Computed values

Formula	Case	Functional	Remark	Lowest principal static dielectric constant	Intermediate principal static dielectric constant	Largest principal zero-frequency dielectric constant
RP Sr3Zr2O7	(001) film at -2% biaxial strain, space group Cmc21, the ideal Ruddlesden-Popper cell's axes a ≤ b, single domain at 0 K and fixed strain	PBEsol	not checked against measurements	20.4	29.0	34.2